Crystal, Symmetry, System, Method, DOS near E_F (about ±0.2 eV) [states/eV per atom]
Pt5RuGe2Si, Pm, "(100) biaxial strain, ε = -1%", RPBE, 0.553
δ-WC, -, "(0001) biaxial strain, ε = -3%", DFT (LDA), 0.134